Simulation summary

Compound  Symmetry  Case  Method  Mean atomic volume [Å^3/atom]
tetragonal cadmium zinc oxide (CdZn2O3)  I-4m2, tetragonal  (001) in-plane biaxial strain of +1.5%  DFT (LDA)  12.6